Calculated properties

compound  case  method  remark  polar displacement of the metals along the metal-oxygen chain axis [Å]
monolayer NbOCl2 in the NbOI2 structure  at +2% strain along the halogen-bridged axis with the other axis held, relaxed from a polar start  DFT-PBEsol  the same calculation in r2SCAN+rVV10 missed its lab check  0.114